At the r²SCAN level, Mg2CaZnO4 (space group Pmm2) (remark: doubtful: the cell and its end members may not have kept one structure) shows an energy of mixing from MgZnO2 and MgCaO2 in the Pmmn structure of 34.00 meV/atom.

According to HSE, a (001)-oriented surface of orthorhombic Ti₅VGa₆ (space group #71) (11.7 Å slab) has a density of states within about 0.2 eV of the Fermi level of 0.477 states/eV per atom.

At the r²SCAN level, orthorhombic Ta₃Mo (space group #51) shows a formation energy of -0.10 eV/atom.

At the HSEsol level, a (101̄0)-oriented surface of rhombohedral V₃Cr₃Ge₂ (space group #155) (7.5 Å slab) shows a calculated band gap of 0.00 eV.

According to HLE17, Tl5InS4 (space group C2/m) has a hole mass (harmonic mean over directions) of 0.719 m_e.

According to HSE, a neutral native strontium interstitial in tetragonal strontium metatantalate (space group #123) (36 atoms/cell) has a calculated widest gap near the Fermi level of 3.762 eV, a calculated gap between filled and empty levels of 0.000 eV, a net spin moment of the cell of 0.000 μB and a largest spin moment on one atom of 0.000 μB. When undoped SrTa2O6 (phase not stated) is measured, the band gap is 4.4 eV (powder).

At the HSE level, the neutral scandium vacancy (12-fold site) in tetragonal Sc₃AgIn₂ (space group #123) (24-atom cell, μ_i = μ_i(pure element)) (remark: doubtful: it includes the strain energy of another functional's geometry) shows a formation energy of 1.41 eV.

At the r2SCAN+rVV10 level, tetragonal TiVPt₆ (space group #123) shows a density of states within about 0.4 eV of the Fermi level of 0.646 states/eV per atom, a spin polarisation near the Fermi level of 44.36 % and a largest spin moment on one atom of 1.807 μB.

According to r2SCAN-L, a (112̄0)-oriented surface of hexagonal SrMgZn (space group #187) (12.0 Å slab) (remark: doubtful) has a density of states within about 0.2 eV of the Fermi level of 0.728 states/eV per atom.

According to r²SCAN, a neutral zirconium-on-nickel antisite (site 3 of 4) in tetragonal Zr₂TiNi₉ (space group #123) (48 atoms/cell) has a mean outward shift of the defect site's first shell of neighbours of 0.099 Å and a largest shift of a host atom of 0.167 Å.

At the GGA-PBEsol level, Cd substituting for Sn in Ni2SnAs (space group Pmmn) (1 in 8) shows a density of states within about 0.4 eV of the Fermi level of 0.523 states/eV per atom.

According to AM05, Sb substituting for Hg (site 2 of 2) in CuHgSeBr (space group Pmma) (1 in 8) (remark: doubtful: the moment doesn't fit the electron count, so bands are partly filled on this k-mesh) has a net spin moment of the cell of 0.554 μB and a largest spin moment on one atom of 0.172 μB.

According to r²SCAN, a neutral Al vacancy (site 2 of 2) in TiTaRu4Al2 (space group P4/mmm) (32-atom cell, from the pure elements) has a formation energy of 5.38 eV.

At the r2SCAN+rVV10 level, a (110)-oriented surface of tetragonal WAs (space group #109) (3.5 Å slab) shows a density of states within about 0.2 eV of the Fermi level of 0.831 states/eV per atom.

At the r²SCAN level, a neutral interstitial carbon atom in trigonal Ag₅Pb₂O₆ (space group #162) (26 atoms/cell) shows a largest shift of a host atom of 1.018 Å.

At the HSE12s level, a (001)-oriented surface of orthorhombic Ti₂NbIn (space group #63) (9.4 Å slab) (remark: doubtful: it includes the strain energy of another functional's geometry) shows a surface energy of 2.00 J/m2.

At the r²SCAN level, Zr3NbCu2 (space group P4/mmm) (remark: doubtful: the k-mesh, or the interpolation on it, may be too coarse) shows a lattice constant a of 3.294 Å and a lattice constant c of 10.16 Å.

According to r2SCAN+rVV10, a (001)-oriented surface of orthorhombic bismuth indate (space group #62) (11.2 Å slab) has a calculated band gap of 2.55 eV.

At the DFT-LDA level, a (100)-oriented surface of triclinic RbCl₃ (space group #2) (22.0 Å slab) shows an ionization energy of 6.96 eV.

According to r2SCAN+D3(BJ), arsenic on the selenium site (site 2 of 2) in orthorhombic MgZnSe₂ (space group #26) (1 in every 16 substituted) has a net spin moment of the cell of 1 μB and a largest spin moment on one atom of 0.360 μB.

At the r²SCAN level, a (110)-oriented surface of cubic ScPtAgIn (space group #216) (9.3 Å slab) shows a calculated band gap of 0.00 eV.

According to r²SCAN, tin on the niobium site in orthorhombic potassium niobium oxide (space group #38) (1 in every 8 substituted) has a substitution energy of 6.17 eV.

At the HSE level, FePd2Se2 (space group Ibam) shows a calculated band gap of 0.00 eV.

According to r²SCAN, gold on the molybdenum site (6-fold site) in beta′-molybdic oxide (space group #14) (1 in every 8 substituted) has a net spin moment of the cell of 1 μB and a largest spin moment on one atom of 0.807 μB.